Computed values

GGA-PBEsol predicts that a niobium-site vacancy adjacent to a boron interstitial defect in hexagonal niobium disilicide (P6222) (in a hole beside the vacant site) (remark: not checked against measurements) has a formation energy relative to that of off-center B on Nb's site of -0.82 eV, an E_f − E_f,min for B sites, Nb-rich limit bounded by zero native defect formation energy of 4.85 eV, an E_f − E_f,min for B sites, Si-rich limit bounded by zero native defect formation energy of 0.00 eV and a relative formation energy of B (most stable site = 0) at chemical potentials midway between the two limits of 2.06 eV.